First-principles data

compound  symmetry  case  functional  result
monoclinic AgBiO2  No. 15  -  r²SCAN  energy of formation -0.77 eV/atom
CoBr2  P-3m1  on the lattice of FeBr2  rev-vdW-DF2  mean distance to the nearest neighbour 2.567 Å; mean distance from the Co site to its 6 nearest neighbours 2.567 Å
monoclinic Ti4Nb2C3N3  No. 6  -  PBEsol  calculated band gap 0.00 eV
trigonal WMo3S4Se4  No. 156  -  HSE06@PBE  calculated smallest direct gap 1.631 eV